DFT results

[r2SCAN+rVV10] amorphous GeSe2 network, reaction Se-Se + H2S → Se-SH + H-Se of one molecule with one Se-Se bond, at one 2.36 Å bond picked as typical, with the attacked Se bonded to 1 Ge and 1 Se, and the leaving Se to 1 Se and 1 Ge at an angle of 101° to the bond, in the product (remark: a learned potential made the glass): atoms-in-molecules (AIM) charge on the Se undergoing attack = -0.10 e, Bader charge of the leaving selenium = -0.22 e, q_Bader(S of the molecule) = -0.10 e, transferred-H Bader charge = -0.02 e